Simulation summary

Calculations on orthorhombic BaMg (space group Imma) with DFT-r2SCAN yield a ⟨q_Bader⟩(Ba) of 0.86 e and a ⟨q_Bader⟩(Mg) of -0.86 e.

With r²SCAN+rVV10, we obtain for S4I2O15 (space group P1) a hole eff. mass (24° from a) of 3.8 m_0, a hole mass 19° off [011] of 5.0 m_0 and a hole mass 9° off [11−1] of 7.5 m_0.

With DFT-r2SCAN, we obtain for monoclinic Zr4Nb2C3P3 (space group C2/c) a maximum ρλ over the transport axes of 45.5 ×10⁻¹⁶ Ω m².

Calculations on orthorhombic Co3Ga (space group Immm) with DFT-r2SCAN yield a net magnetic moment μ of 1.29 μB per atom.

With DFT-r2SCAN, we obtain for hexagonal NiAl6Si2 (space group P-62m) an EFG Vzz (Ni) of 0.38 ×10²¹ V/m², an asymmetry parameter η of the Ni EFG tensor of 0.00, an unsigned quadrupole coupling constant (QCC) of Ni of 1.51 MHz, a highest Ni NQR frequency of 0.753 MHz, an EFG Vzz (Si) of 0.99 ×10²¹ V/m² and an asymmetry parameter η of the Si EFG tensor of 0.00.

Calculations on triclinic C30H32N6NiO4P2S4 (space group P-1) with r²SCAN+rVV10 yield an effective mass of electrons along the crystallographic a axis of 21 m_0.

With DFT-r2SCAN, we obtain for rhombohedral BaLa(BO3)2 (space group R-3) an EFG Vzz (Ba) of -3.71 ×10²¹ V/m², an asymmetry parameter η of the Ba EFG tensor of 0.00, an unsigned quadrupole coupling constant (QCC) of Ba of 21.2 MHz, a highest Ba NQR frequency of 10.6 MHz, an EFG Vzz (La) of -7.52 ×10²¹ V/m² and an asymmetry parameter η of the La EFG tensor of 0.00.

Calculations on monoclinic La6GeP2Te3 (space group C2/m) with r²SCAN+rVV10 yield a cell volume per atom of 31.1 Å³/atom.

Calculations on orthorhombic Y3Ga3Al2 (space group Cmcm) with DFT-r2SCAN yield an average QTAIM atomic volume of Y of 17.6 Å3, an average QTAIM atomic volume of Ga of 28.2 Å3 and an average QTAIM atomic volume of Al of 16.4 Å3.

Calculations on monoclinic RbTlPuSe3 (space group P21/m) with r²SCAN+rVV10 yield a NN Pu–Se separation of 2.71 angstrom, a NN Tl–Se separation of 3.03 angstrom and a NN Rb–Se separation of 3.34 angstrom.

With DFT-r2SCAN, we obtain for rhombohedral KCrSe2 (space group R3m) a me* in the ab plane of 0.44 m_0 and an electron mass parallel to the c-axis of 0.86 m_0.

With r²SCAN+rVV10, we obtain for Ga4Sb3As (space group I-42m) a modulus of elasticity in shear of 37.4 GPa, an E of 93.0 GPa, a negative ratio of transverse to axial strain of 0.24, a ρ of 5.56 g cm⁻³, a hydrostatic bulk modulus of 59.8 GPa and an AU of 0.43.

Calculations on trigonal PbUCl6 (space group P-31c) with r²SCAN+U yield a me* of 11.00 m_0.

Calculations on monoclinic LaPd2H3 (space group Cc) with DFT-HSE06 yield a theoretical energy gap of 1.45 eV.

With r²SCAN+U, we obtain for rhombohedral Ti8O13 (space group R-3) a density-of-states mass of conduction electrons of 17 m_0, a conduction band effective density of states Nc at 300 K of 1.7e+21 per cm³, an energy difference from the first conduction band to the next with the same spin of 0.00 eV, a hole mass of 41 m_0, a hole density-of-states effective mass of 20 m_0 and an effective density of states for holes at T = 300 K of 2.2e+21 per cm³.

Calculations on rhombohedral Ag3NiSb3S8 (space group R-3m) with DFT-r2SCAN yield a Ni spin moment magnitude (with SOC) of 1.45 μB.

Calculations on triclinic KMn(PO4)2 (space group P-1) with r²SCAN+U yield a ΔE_hull of 90 meV/atom and a ρ of 3.15 g cm⁻³.

Calculations on cubic HfVRu2 (space group Fm-3m) with DFT-r2SCAN yield an average QTAIM atomic volume of Hf of 12.1 Å3, an average QTAIM atomic volume of V of 10.3 Å3 and an average QTAIM atomic volume of Ru of 19.2 Å3.

Calculations on cubic Rh2HfIn (space group Fm-3m) with r²SCAN + spin-orbit coupling yield a m_orb(Rh) for M ∥ a of 0.010 μB.

With DFT-r2SCAN, we obtain for orthorhombic Y3Co2In3 (space group Amm2) an ωp of 2.40 eV, a r.m.s. Fermi speed of 2.82 ×10⁵ m/s, a resistivity–mean free path product (ρλ) of 28.0 ×10⁻¹⁶ Ω m², a smallest principal plasma frequency of 1.62 eV, a Drude plasma energy (maximum over directions) of 3.41 eV and a ρλ along the most favorable axis of 15.8 ×10⁻¹⁶ Ω m².

With DFT-r2SCAN, we obtain for monoclinic In5S5Cl (space group P21/m) an electron occupation of the 5s subshell per indium atom of 1.2, a centre of gravity of the occupied In 5s states with respect to the top of the valence band of -4.59 eV, an electron occupation of the 5p subshell per indium atom of 1.4, an electron occupation of the 3p subshell per sulfur atom of 4.6, a centre of gravity of the occupied S 3p states with respect to the top of the valence band of -2.68 eV and an electron occupation of the 3p subshell per chlorine atom of 5.4.

Calculations on tetragonal La5InS8 (space group I-4) with DFT-r2SCAN yield a formation enthalpy of -2.26 eV/atom.

Calculations on Ta4PtC2 (space group Cmcm) with DFT-r2SCAN yield a N(EF) including spin-orbit coupling of 0.35 per eV per atom and an E_coh with spin-orbit coupling of 7.88 eV/atom.

Calculations on triclinic C8H8N2Na2O14U (space group P-1) with r²SCAN+U yield an elastic constant C24 of -2.5 GPa, an elastic constant C25 of -2.5 GPa, an elastic constant C26 of -20.7 GPa, an elastic constant C34 of -10.8 GPa, an elastic constant C35 of -4.5 GPa and an elastic constant C36 of -1.7 GPa.

Calculations on orthorhombic Sr2Cu3O5 (space group Immm) with DFT-r2SCAN yield a dE_g/dP of 4.6 meV/GPa, a theoretical derivative of the band gap with respect to ln V of -0.58 eV, a theoretical change in the smallest direct energy gap per unit volumetric strain of -0.26 eV, a d(log moment)/d(log volume) of 0.11 and a hydrostatic bulk modulus of 126 GPa.

Calculations on monoclinic Hf2CoGe2 (space group C2/m) with DFT-r2SCAN yield a NN Co–Ge separation of 2.30 angstrom and a NN Hf–Ge separation of 2.72 angstrom.

Calculations on rhombohedral VWMnCo9 (space group R3m) with DFT-r2SCAN yield an EFG Vzz (V) of -1.28 ×10²¹ V/m², an asymmetry parameter η of the V EFG tensor of 0.00, an unsigned quadrupole coupling constant (QCC) of V of 1.60 MHz, a highest V NQR frequency of 0.344 MHz, an EFG Vzz (W) of -7.86 ×10²¹ V/m² and an asymmetry parameter η of the W EFG tensor of 0.00.

With DFT-r2SCAN, we obtain for Sc2IrGe2 (space group P4/mbm) a 450 nm reflectance of 45 %, a 550 nm reflectance of 43 %, a 633 nm reflectance of 44 % and a 650 nm reflectance of 44 %.

With r²SCAN+U, we obtain for CaMnGe2O6 (space group C2/c) an average QTAIM atomic volume of Ca of 11.9 Å3, an average QTAIM atomic volume of Mn of 9.7 Å3, an average QTAIM atomic volume of Ge of 7.9 Å3 and an average QTAIM atomic volume of O of 14.5 Å3.

Calculations on Rb3Cu2HgCl9 (space group P-3m1) with r²SCAN+U+rVV10 yield a theoretical band gap including spin-orbit coupling of 0.00 eV.

Calculations on Y2NbFeSi2 (space group P-4m2) with DFT-r2SCAN yield an average QTAIM atomic volume of Y of 17.3 Å3, an average QTAIM atomic volume of Nb of 16.3 Å3, an average QTAIM atomic volume of Fe of 15.0 Å3 and an average QTAIM atomic volume of Si of 26.1 Å3.

Calculations on monoclinic MgZr3Ti (space group C2/m) with DFT-r2SCAN yield a maximum ρλ over the transport axes of 37.2 ×10⁻¹⁶ Ω m².